Simulation summary

[LDA] tetragonal GeC (P42/mnm), in the unit cell of SiC: calculated Eg (direct) = 2.467 eV